{"formula": "Fe2Co2Ga", "sg": "R-3m, No. 166", "xc": "PBEsol", "computed bandgap [eV]": 0.00}